At the DFT (PBEsol) level, wurtzite AlN co-doped with Mg (16.7% of cation sites) and Ti (16.7% of cation sites) ((0001) film at -2% biaxial strain, one quasi-random Al32Mg8Ti8N48 cell) (remark: not checked against measurements) shows a longitudinal sound speed along c at open circuit of 9.62 km/s.

According to HSE06 hybrid DFT, wurtzite GaN co-doped with Ca (33.3% of cation sites) and Ta (16.7% of cation sites) (stress-free, one quasi-random Ga24Ca16Ta8N48 cell) (remark: not checked against measurements) has a longitudinal sound speed along c at open circuit of 3.92 km/s.